Relaxed structures from a DFT study of interstitial N near the interface of SiO2 on Si3N4

They can include metastable forms and reference structures, such as a clean host or a free molecule. Learned potentials proposed many of the starting structures, and made any amorphous part.

A periodic cell (H11N82O75Si97, net moment 1 μB), relaxed in r2SCAN:
265
Lattice="11.3 0 0 0 11.3 0 0.0291 0.0511 25.4063" pbc="T T T"
O 6.297 10.146 0.104
Si 6.861 8.622 0.207
N 1.79 6.479 0.316
Si 3.208 9.751 0.282
O 10.491 10.592 0.325
O 8.986 5.911 0.368
N 10.714 7.875 0.409
Si 9.641 2.256 0.683
O 4.969 5.94 0.791
N 4.183 8.381 0.78
O 11.099 2.947 0.919
N 1.671 9.283 0.857
Si 1.163 2.009 1.062
Si 6.105 4.823 1.09
N 3.781 11.162 1.064
N 8.316 3.11 1.279
Si 3.476 3.834 1.314
Si 5.516 10.926 1.252
Si 10.011 6.628 1.393
N 6.277 1.053 1.594
O 2.562 2.543 1.679
N 5.085 3.527 1.721
N 9.27 0.88 1.837
N 6.628 7.97 1.798
Si 1.53 6.144 1.94
Si 10.62 11.131 1.886
N 11.209 5.519 1.979
Si 7.782 1.609 2.066
N 0.679 0.885 2.222
N 2.716 4.974 2.316
Si 5.033 8.427 2.342
N 7.107 5.298 2.428
Si 1.312 9.205 2.558
Si 5.526 2.168 2.707
Si 8.043 3.909 2.787
N 5.215 10.065 2.77
Si 7.405 6.946 2.932
N 9.16 7.128 2.881
H 10.28 9.051 2.931
N 10.989 9.774 2.854
Si 3.767 11.03 2.86
N 1.489 7.555 3.049
N 7.081 2.561 3.4
Si 10.99 4.63 3.435
H 3.648 6.886 3.457
N 2.395 10.195 3.493
N 4.318 1.273 3.609
N 0.888 3.443 3.732
N 9.501 3.865 3.718
N 4.418 7.502 3.668
Si 0.719 1.712 3.827
Si 2.394 4.258 3.834
H 9.731 1.87 4.09
N 10.481 1.304 4.454
Si 9.677 6.741 4.517
N 11.18 6.014 4.62
N 6.85 7.408 4.561
N 2.438 5.689 4.71
Si 1.362 6.938 4.7
N 1.977 1.16 4.891
N 3.453 3.54 4.973
Si 3.546 1.875 5.079
N 8.46 5.575 5.102
Si 5.268 7.232 5.136
Si 1.916 10.733 5.081
H 7.451 2.459 5.198
Si 9.052 4.038 5.439
N 0.357 10.428 5.67
Si 10.313 0.33 5.786
N 9.295 7.802 5.834
N 8.108 2.713 5.946
Si 3.335 5.011 5.936
Si 7.812 6.871 5.905
N 4.896 5.687 5.995
N 1.874 7.728 6.182
N 3.11 10.167 6.21
N 8.957 10.699 6.276
H 10.872 5.023 6.354
H 5.603 10.68 6.392
N 5.097 8.298 6.534
N 4.232 1.54 6.636
N 10.198 4.319 6.635
Si 3.383 8.546 6.763
Si 9.334 9.1 6.891
Si 4.332 11.141 6.937
N 10.773 0.869 7.32
N 2.299 5.203 7.341
Si 5.826 5.295 7.408
N 7.035 6.581 7.383
Si 0.4 10.661 7.376
Si 7.513 2.504 7.537
N 6.107 3.568 7.61
Si 1.85 6.826 7.717
Si 6.368 8.166 7.838
N 7.743 9.183 7.756
Si 8.037 10.919 7.758
N 6.846 0.884 7.894
Si 4.719 2.567 8.021
N 10.8 9.31 7.954
N 1.673 0.23 8.148
N 0.611 3.174 8.248
Si 10.281 3.815 8.227
N 3.192 7.725 8.292
Si 0.569 1.513 8.418
N 8.96 2.735 8.51
Si 1.985 4.08 8.583
N 4.265 10.863 8.671
N 3.291 3.09 8.789
N 4.93 5.574 8.821
N 0.62 6.984 8.937
Si 5.713 0.393 9.207
N 8.922 11.214 9.206
Si 0.283 8.638 9.308
Si 4.331 7.059 9.402
N 5.653 8.186 9.446
Si 2.65 10.993 9.429
Si 9.454 1.508 9.618
N 5.151 1.892 9.644
N 10.25 4.881 9.568
H 5.296 5.02 9.588
N 1.747 9.577 9.875
N 11.143 1.312 9.999
N 1.736 4.837 10.121
H 9.384 4.899 10.087
Si 0.275 5.761 10.183
Si 3.628 2.34 10.333
N 6.514 10.693 10.296
N 2.483 1.041 10.664
Si 8.1 11.222 10.697
Si 5.908 9.18 10.829
N 10.948 8.73 10.899
N 8.51 1.619 11.031
N 3.875 6.554 10.983
H 8.818 7.124 11.086
Si 2.968 5.074 11.278
Si 0.722 0.912 11.403
N 3.861 3.592 11.53
Si 1.221 9.25 11.473
N 11.19 6.283 11.813
Si 10.018 7.594 11.79
O 7.074 8.779 11.928
N 4.495 9.227 11.88
N 8.765 10.774 12.239
Si 3.801 7.68 12.275
N 1.009 10.715 12.292
N 2.074 8.037 12.407
Si 9.173 1.185 12.533
O 5.974 4.882 12.641
N 10.875 1.653 12.667
O 2.242 5.414 12.695
Si 4.9 3.672 12.919
Si 1.186 6.616 12.902
Si 7.485 9.968 13.008
N 6.135 11.093 13.03
Si 4.65 10.273 13.3
O 5.632 2.344 13.405
N 9.714 8.225 13.363
H 10.277 9.054 13.53
O 3.299 11.138 13.561
N 4.739 7.056 13.664
O 8.152 1.6 13.751
Si 6.155 6.034 13.78
Si 1.736 10.744 13.838
Si 6.583 1.173 13.949
O 7.572 6.844 13.866
Si 0.204 1.907 14.234
O 3.877 4.101 14.164
O 1.33 3.062 14.398
O 0.861 6.838 14.486
Si 8.5 8.011 14.556
O 0.945 0.54 14.684
O 1.515 9.408 14.699
N 7.632 9.501 14.67
N 4.897 9.529 14.858
O 6.273 5.165 15.16
Si 4.561 7.894 15.174
O 10.355 2.186 15.324
N 3.874 3.42 15.356
Si 1.554 7.973 15.432
O 6.358 0.568 15.457
Si 6.298 10.216 15.622
O 3.089 7.592 15.745
Si 2.181 3.189 15.798
O 9.115 7.754 16.026
O 5.645 7.354 16.272
O 2.246 1.735 16.53
Si 6.293 5.891 16.604
O 1.417 4.292 16.732
Si 10.191 1.924 16.907
O 10.388 5.687 16.887
O 0.843 8.102 16.87
O 8.665 1.503 17.144
O 6.133 9.957 17.226
O 7.744 6.028 17.311
Si 9.214 6.724 17.269
O 11.234 0.822 17.452
Si 1.536 0.741 17.611
Si 0.062 4.607 17.585
O 5.364 5.021 17.562
O 1.887 10.446 17.583
O 10.49 3.265 17.742
Si 1.148 9.097 18.122
O 4.488 2.75 18.37
Si 7.874 1.765 18.523
O 7.129 3.198 18.491
Si 5.652 3.856 18.63
Si 5.775 10.726 18.617
O 6.763 0.662 18.741
O 9.545 7.399 18.718
O 11.005 9.551 18.695
O 4.314 0.105 18.756
O 2.133 1.382 18.983
O 0.415 5.148 19.048
Si 3.736 1.561 19.19
O 1.999 8.271 19.239
Si 9.894 8.755 19.556
O 8.944 1.536 19.709
O 8.504 9.544 19.753
O 5.977 9.785 19.93
O 5.647 4.615 20.054
O 3.794 6.526 20.233
Si 2.468 7.414 20.544
Si 0.699 4.946 20.619
O 3.941 2.063 20.713
O 1.831 3.786 20.736
Si 7.321 9.804 20.844
Si 4.821 5.567 21.059
O 1.309 6.391 21.081
O 10.543 8.697 21.057
Si 8.912 0.965 21.223
O 10.628 4.503 21.403
Si 3.13 3.204 21.521
O 7.62 11.286 21.486
O 10.2 11.333 21.526
O 2.883 8.455 21.725
O 5.811 6.463 21.947
O 4.009 4.492 21.971
O 7.254 8.665 21.994
O 8.929 2.348 22.075
Si 10.804 9.945 22.097
O 1.087 10.254 22.305
Si 10.008 3.479 22.53
O 2.642 2.422 22.822
Si 6.804 7.353 22.856
Si 2.166 9.226 22.941
O 11.258 2.607 23.049
O 8.089 6.444 23.271
O 10.115 9.494 23.482
Si 1.392 2.893 23.695
O 1.428 4.58 23.747
O 9.297 4.259 23.763
O 1.255 8.167 23.773
O 3.662 6.53 23.977
O 3.194 9.861 24.036
N 6.098 7.766 24.365
Si 8.313 5.341 24.454
Si 2.522 5.489 24.557
H 9.537 1.786 24.734
O 1.522 1.834 24.918
O 6.89 4.771 25.028
Si 4.683 7.165 25.109
Si 9.951 9.279 25.07
O 3.348 4.23 25.169
O 8.433 8.879 25.318
Si 1.069 8.002 25.364

A periodic cell (H11N82O75Si97, charge +3), relaxed in r2SCAN:
265
Lattice="11.3 0 0 0 11.3 0 0.0291 0.0511 25.4063" pbc="T T T"
O 6.291 10.132 0.104
Si 6.886 8.622 0.214
N 1.805 6.465 0.309
Si 3.211 9.734 0.26
O 10.537 10.589 0.308
O 8.979 5.903 0.391
N 10.728 7.87 0.415
Si 9.651 2.252 0.644
O 4.987 5.945 0.812
N 4.185 8.366 0.782
O 11.092 2.954 0.932
N 1.688 9.259 0.859
Si 1.16 2.02 1.044
Si 6.11 4.808 1.072
N 3.779 11.145 1.07
Si 5.516 10.922 1.236
N 8.315 3.086 1.254
Si 3.482 3.826 1.304
Si 10.021 6.623 1.385
N 6.271 1.04 1.593
O 2.559 2.543 1.682
N 5.09 3.518 1.724
N 9.279 0.866 1.825
N 6.634 7.98 1.83
Si 1.546 6.137 1.927
Si 10.637 11.125 1.858
Si 7.786 1.587 2.038
N 11.218 5.528 1.99
N 0.678 0.894 2.22
N 2.73 4.97 2.319
Si 5.022 8.406 2.339
N 7.107 5.275 2.431
Si 1.315 9.193 2.55
Si 5.532 2.163 2.702
Si 8.041 3.881 2.748
N 10.994 9.774 2.848
N 5.188 10.056 2.755
Si 7.41 6.913 2.915
N 9.156 7.095 2.916
H 10.28 9.055 2.912
Si 3.749 11.042 2.861
N 1.5 7.549 3.051
N 7.097 2.538 3.39
Si 10.988 4.642 3.431
H 3.666 6.856 3.453
N 2.386 10.195 3.491
N 4.311 1.271 3.605
N 0.877 3.452 3.745
N 9.48 3.898 3.71
N 4.427 7.482 3.68
Si 0.707 1.721 3.811
Si 2.392 4.256 3.826
H 9.684 1.655 3.911
N 10.463 1.333 4.46
Si 9.691 6.759 4.548
N 11.181 6.016 4.648
N 6.863 7.271 4.597
N 2.439 5.686 4.712
Si 1.366 6.938 4.691
N 1.954 1.159 4.893
N 3.437 3.531 4.984
Si 3.531 1.864 5.065
Si 5.251 7.17 5.147
Si 1.894 10.733 5.069
H 7.428 2.411 5.193
N 8.539 5.552 5.274
Si 9.058 3.94 5.409
N 0.33 10.416 5.66
Si 10.285 0.324 5.763
Si 3.306 4.99 5.941
N 9.267 7.822 5.854
N 8.075 2.673 5.952
N 4.865 5.674 6.042
Si 7.819 6.865 5.985
N 1.86 7.732 6.183
N 3.098 10.165 6.2
H 10.921 4.926 6.3
N 8.927 10.712 6.295
H 5.597 10.628 6.421
N 5.082 8.262 6.54
N 4.239 1.517 6.614
N 10.23 4.244 6.611
Si 3.355 8.55 6.75
Si 9.304 9.117 6.915
Si 4.322 11.126 6.936
N 10.749 0.875 7.291
N 2.262 5.21 7.34
N 7.008 6.585 7.442
Si 0.363 10.645 7.36
Si 7.475 2.501 7.547
Si 5.796 5.298 7.456
N 6.079 3.575 7.622
Si 1.824 6.835 7.712
N 7.717 9.196 7.778
Si 8.007 10.935 7.784
N 6.806 0.89 7.92
Si 6.356 8.177 7.894
Si 4.694 2.56 7.978
N 10.759 9.313 7.965
N 1.625 0.201 8.141
N 0.551 3.181 8.281
Si 10.225 3.828 8.257
N 3.181 7.728 8.292
Si 0.522 1.491 8.42
N 8.913 2.751 8.528
Si 1.949 4.102 8.576
N 3.219 3.06 8.697
N 4.229 10.85 8.671
N 4.896 5.581 8.874
N 0.595 6.971 8.926
Si 5.667 0.394 9.229
N 8.871 11.238 9.241
Si 0.235 8.619 9.316
Si 4.317 7.091 9.433
Si 2.599 10.925 9.408
N 5.625 8.223 9.488
N 5.065 1.898 9.621
N 10.212 4.914 9.572
H 5.34 5.083 9.641
Si 9.394 1.534 9.662
N 1.707 9.522 9.87
N 11.094 1.314 9.99
N 1.742 4.855 10.132
H 9.383 4.87 10.15
Si 3.474 2.199 10.17
Si 0.256 5.771 10.196
N 6.458 10.735 10.349
N 2.392 0.96 10.613
Si 8.051 11.241 10.751
N 10.911 8.693 10.905
Si 5.859 9.224 10.895
N 3.886 6.61 11.032
N 8.47 1.638 11.077
H 8.803 7.056 11.085
Si 2.946 5.191 11.301
Si 0.65 0.87 11.413
N 3.575 3.439 11.491
Si 1.181 9.22 11.489
N 11.2 6.255 11.832
Si 9.988 7.548 11.803
O 7.027 8.829 11.979
N 4.464 9.3 11.958
N 0.982 10.691 12.292
N 8.723 10.784 12.28
Si 3.78 7.753 12.351
N 2.04 8.014 12.408
N 3.962 2.847 12.511
Si 9.152 1.186 12.578
N 10.855 1.645 12.649
O 2.277 5.392 12.76
O 5.511 4.781 12.999
Si 1.177 6.597 12.955
Si 7.437 10.006 13.082
N 6.121 11.212 13.175
N 9.665 8.155 13.36
Si 4.637 10.359 13.417
H 10.252 8.952 13.588
O 3.245 11.169 13.618
N 4.665 7.14 13.747
O 8.211 1.596 13.843
Si 4.772 3.635 13.938
Si 6.016 6.06 13.9
O 7.486 6.761 13.867
Si 1.688 10.747 13.863
Si 0.199 1.932 14.213
O 1.39 3.032 14.247
Si 6.688 1.161 14.251
O 5.782 2.472 14.311
O 0.861 6.829 14.526
Si 8.449 7.931 14.546
O 0.867 0.533 14.687
O 1.481 9.386 14.673
N 7.588 9.413 14.689
N 4.877 9.591 14.961
O 3.662 3.856 15.085
O 10.401 2.338 15.304
O 6.135 5.182 15.282
Si 4.507 7.964 15.275
Si 1.512 7.992 15.486
Si 2.238 3.263 15.643
O 6.579 0.425 15.689
O 3.045 7.635 15.838
Si 6.341 10.109 15.76
O 9.112 7.713 15.989
O 5.628 7.392 16.317
O 2.395 1.806 16.367
O 1.437 4.312 16.596
Si 6.276 5.944 16.726
Si 10.254 2.002 16.888
O 10.423 5.709 16.883
O 0.785 8.174 16.897
O 8.741 1.553 17.134
O 0.047 0.909 17.327
O 7.763 6.063 17.337
Si 9.25 6.741 17.278
O 6.145 9.819 17.346
Si 1.647 0.819 17.479
Si 0.134 4.638 17.546
O 1.938 10.502 17.511
O 5.388 5.071 17.699
O 10.561 3.309 17.763
Si 1.177 9.186 18.127
O 4.601 2.747 18.36
Si 7.935 1.756 18.519
O 7.204 3.203 18.529
O 6.83 0.634 18.687
Si 5.733 3.858 18.709
O 9.601 7.468 18.69
O 11.048 9.652 18.728
Si 5.815 10.711 18.678
O 4.361 0.111 18.778
O 2.216 1.474 18.847
O 0.544 5.18 18.992
Si 3.801 1.586 19.168
O 2.051 8.334 19.213
Si 9.935 8.813 19.557
O 9.004 1.501 19.698
O 8.529 9.566 19.788
O 5.999 9.822 20.022
O 5.707 4.588 20.144
O 3.841 6.543 20.217
Si 2.512 7.444 20.506
Si 0.743 4.978 20.581
O 3.953 2.09 20.694
O 1.841 3.795 20.741
Si 7.363 9.836 20.896
O 1.349 6.424 21.045
Si 4.84 5.581 21.077
O 10.585 8.723 21.056
Si 8.949 0.991 21.231
O 10.66 4.548 21.366
Si 3.146 3.221 21.515
O 7.659 11.32 21.525
O 10.232 0.065 21.575
O 2.915 8.47 21.71
O 8.947 2.4 22.04
O 3.999 4.524 21.987
O 5.819 6.493 21.972
O 7.299 8.696 22.05
Si 10.828 9.963 22.102
O 1.108 10.27 22.338
Si 10.035 3.52 22.486
O 2.668 2.426 22.818
Si 6.832 7.368 22.858
Si 2.189 9.225 22.921
O 11.267 2.626 23.02
O 8.113 6.46 23.29
O 10.124 9.473 23.48
Si 1.401 2.891 23.663
O 1.44 4.577 23.748
O 9.337 4.276 23.759
O 1.284 8.159 23.764
O 3.684 6.529 23.978
O 3.218 9.85 24.034
Si 8.334 5.338 24.444
N 6.131 7.754 24.394
Si 2.542 5.478 24.536
H 9.561 1.767 24.703
O 1.514 1.842 24.908
O 6.907 4.765 25.027
Si 4.704 7.148 25.102
Si 9.971 9.277 25.059
O 3.378 4.233 25.167
Si 1.079 7.979 25.341
O 8.46 8.906 25.392

A periodic cell (H11N82O75Si97, net moment 1 μB), relaxed in r2SCAN:
265
Lattice="11.3 0 0 0 11.3 0 0.0291 0.0511 25.4063" pbc="T T T"
O 6.303 10.151 0.129
Si 6.871 8.63 0.233
N 1.798 6.475 0.329
Si 3.213 9.742 0.301
O 10.508 10.594 0.316
O 9.012 5.898 0.359
N 10.72 7.872 0.418
Si 9.638 2.26 0.676
O 4.993 5.934 0.784
N 4.187 8.375 0.805
O 11.091 2.954 0.926
N 1.675 9.275 0.869
Si 1.16 2.021 1.046
Si 6.129 4.813 1.074
N 3.779 11.157 1.082
N 8.308 3.107 1.276
Si 3.485 3.836 1.314
Si 5.513 10.922 1.274
Si 10.016 6.622 1.401
N 6.272 1.05 1.608
O 2.564 2.544 1.66
N 5.095 3.523 1.716
N 9.269 0.877 1.82
N 6.632 7.973 1.821
Si 10.627 11.133 1.878
N 11.214 5.515 1.991
Si 1.537 6.139 1.953
Si 7.781 1.605 2.065
N 0.684 0.889 2.21
N 2.726 4.97 2.329
N 7.116 5.294 2.422
Si 5.035 8.423 2.367
Si 1.31 9.198 2.569
Si 5.525 2.168 2.718
Si 8.045 3.904 2.788
N 5.212 10.063 2.792
Si 7.403 6.936 2.947
N 9.159 7.115 2.894
H 10.275 9.059 2.942
N 10.988 9.776 2.85
Si 3.763 11.028 2.88
N 1.489 7.548 3.067
N 7.084 2.559 3.402
Si 10.992 4.622 3.443
H 3.636 6.891 3.471
N 2.391 10.188 3.506
N 4.315 1.275 3.629
N 0.891 3.432 3.735
N 9.501 3.854 3.721
N 4.416 7.493 3.687
Si 0.719 1.701 3.824
Si 2.397 4.249 3.845
H 9.728 1.848 4.077
N 10.477 1.283 4.444
Si 9.671 6.726 4.534
N 11.176 6.003 4.632
N 6.841 7.384 4.582
N 2.431 5.674 4.73
Si 1.358 6.926 4.718
N 1.968 1.146 4.902
N 3.449 3.529 4.989
Si 3.536 1.866 5.107
N 8.456 5.556 5.117
Si 1.906 10.718 5.094
H 7.414 2.469 5.197
Si 5.257 7.214 5.159
Si 9.044 4.017 5.442
N 0.342 10.404 5.671
Si 10.3 0.308 5.777
Si 7.801 6.846 5.926
N 9.283 7.781 5.852
N 8.069 2.714 5.951
Si 3.324 4.992 5.959
N 4.883 5.671 6.028
N 1.87 7.705 6.208
N 3.09 10.15 6.232
H 10.898 4.966 6.328
N 8.937 10.682 6.27
H 5.566 10.679 6.43
N 10.214 4.276 6.62
N 5.082 8.281 6.557
N 4.188 1.539 6.687
Si 3.371 8.531 6.793
Si 9.314 9.085 6.901
Si 4.293 11.136 6.976
N 10.763 0.856 7.306
N 2.302 5.178 7.376
Si 5.801 5.28 7.448
N 7.02 6.557 7.406
Si 0.377 10.638 7.379
Si 7.483 2.497 7.545
N 6.077 3.552 7.661
Si 1.846 6.803 7.741
Si 7.999 10.904 7.743
N 7.715 9.166 7.75
N 6.814 0.878 7.917
Si 6.347 8.142 7.859
N 10.784 9.287 7.962
Si 4.694 2.549 8.096
N 1.648 0.197 8.161
Si 10.286 3.794 8.219
N 0.62 3.157 8.258
N 3.179 7.711 8.328
Si 0.554 1.494 8.412
N 8.949 2.728 8.486
Si 1.985 4.065 8.631
N 4.231 10.847 8.707
N 3.29 3.088 8.891
N 4.91 5.559 8.869
N 0.609 6.96 8.95
Si 5.686 0.372 9.241
N 8.913 11.179 9.17
Si 0.258 8.61 9.322
Si 4.305 7.041 9.455
N 5.64 8.154 9.475
Si 2.61 10.972 9.458
Si 9.419 1.484 9.574
N 10.252 4.856 9.565
H 5.288 5.003 9.629
N 5.118 1.857 9.722
N 1.706 9.561 9.922
N 11.101 1.296 9.974
H 9.392 4.846 10.094
N 1.738 4.829 10.166
Si 0.274 5.734 10.195
N 6.508 10.645 10.285
Si 3.587 2.301 10.432
N 2.42 1.003 10.682
Si 8.092 11.184 10.66
N 10.901 8.678 10.906
Si 5.913 9.145 10.851
N 8.423 1.598 10.953
H 8.807 7.016 11.015
N 3.842 6.553 11.052
Si 0.659 0.929 11.395
Si 2.954 5.037 11.357
Si 1.146 9.246 11.508
N 3.698 3.487 11.718
N 11.189 6.238 11.826
Si 9.975 7.508 11.758
O 7.104 8.767 11.934
N 4.507 9.223 11.921
N 8.822 10.778 12.193
Si 3.737 7.707 12.341
N 0.861 10.73 12.304
Si 9.113 1.212 12.445
N 2.002 8.06 12.487
N 10.771 1.731 12.568
O 2.253 5.413 12.785
Si 1.153 6.589 12.947
O 5.55 4.797 12.973
Si 7.583 9.954 12.998
N 6.268 11.113 12.999
Si 4.538 3.531 13.278
N 9.598 8.08 13.319
Si 4.785 10.328 13.276
N 3.463 0.191 13.471
O 5.517 2.295 13.587
O 8.15 1.683 13.683
H 10.316 8.71 13.668
N 4.58 7.115 13.787
O 7.373 6.796 13.948
Si 6.614 1.193 13.951
Si 5.921 6.022 13.959
Si 1.086 10.639 13.978
O 1.264 2.976 14.124
Si 11.285 2.01 14.154
O 2.702 10.64 14.274
O 0.803 6.73 14.539
Si 8.417 7.923 14.537
O 0.378 0.539 14.727
O 3.611 3.682 14.652
O 0.613 9.285 14.701
N 7.69 9.482 14.661
N 4.99 9.62 14.849
Si 4.433 8.067 15.224
O 10.28 2.543 15.294
Si 2.235 3.209 15.409
O 6.073 5.242 15.379
Si 1.28 7.997 15.448
O 6.494 0.577 15.464
O 2.878 8.05 15.621
Si 6.401 10.237 15.621
O 9.15 7.718 15.962
O 2.364 1.757 16.183
O 1.456 4.259 16.445
O 5.393 7.454 16.411
Si 10.232 2.072 16.85
Si 6.182 6.059 16.764
O 10.384 5.683 16.866
O 0.781 8.059 16.978
O 8.728 1.601 17.128
O 6.245 9.98 17.226
Si 1.63 0.831 17.349
O 0.026 0.964 17.267
Si 9.235 6.755 17.257
Si 0.183 4.636 17.446
O 7.692 6.213 17.351
O 1.879 10.498 17.425
O 10.6 3.331 17.775
O 5.374 5.172 17.806
Si 1.183 9.174 18.11
O 4.648 2.787 18.338
Si 7.949 1.821 18.519
O 7.244 3.284 18.544
Si 5.845 10.779 18.589
O 4.369 0.14 18.684
O 6.806 0.741 18.702
O 2.237 1.514 18.692
Si 5.757 3.912 18.728
O 9.627 7.463 18.679
O 11.064 9.654 18.731
O 0.647 5.191 18.882
Si 3.805 1.615 19.082
O 2.097 8.39 19.22
Si 9.947 8.809 19.548
O 9.026 1.51 19.679
O 8.539 9.564 19.758
O 6.019 9.854 19.915
O 5.721 4.57 20.199
O 3.843 6.546 20.224
Si 0.75 4.984 20.487
Si 2.518 7.46 20.502
O 3.901 2.079 20.63
O 1.837 3.798 20.681
Si 7.353 9.842 20.843
O 1.331 6.434 20.975
Si 4.833 5.58 21.098
O 10.577 8.721 21.055
Si 8.961 0.991 21.211
O 10.658 4.543 21.259
Si 3.119 3.214 21.478
O 7.659 11.325 21.477
O 10.233 0.056 21.564
O 2.905 8.457 21.73
O 8.957 2.406 22.008
O 3.97 4.511 21.969
O 5.799 6.495 21.991
O 7.245 8.705 21.993
Si 10.828 9.955 22.114
O 1.111 10.255 22.333
Si 10.038 3.55 22.432
O 2.637 2.427 22.78
Si 6.806 7.397 22.87
O 11.274 2.674 22.977
Si 2.186 9.215 22.954
O 8.102 6.502 23.276
O 10.123 9.48 23.485
Si 1.398 2.923 23.66
O 9.327 4.33 23.669
O 1.449 4.605 23.73
O 1.27 8.156 23.78
O 3.673 6.547 23.989
O 3.211 9.845 24.054
Si 8.337 5.367 24.425
N 6.107 7.79 24.385
Si 2.536 5.5 24.56
H 9.543 1.822 24.713
O 1.499 1.871 24.891
O 6.92 4.778 25.008
Si 4.696 7.173 25.123
Si 9.961 9.276 25.076
O 3.357 4.239 25.171
O 8.443 8.888 25.342
Si 1.076 7.996 25.373
